| Formula | Space group | Functional | Remark | Result |
|---|---|---|---|---|
| antiferroelectric potassium cyanide | - | r²SCAN | - | volume 22 Å³/atom |
| LaGeS | P4/nmm | optB88-vdW | - | volume 24 Å³/atom |
| RhCu₃Al₄ | P4/mmm | GGA-PBEsol | without LO-TO splitting | highest zone-center phonon 367 cm-1 |
| CaIr₂As₂ | I4/mmm | AM05 | - | density of states within about 0.2 eV of the Fermi level 0.405 states/eV per atom |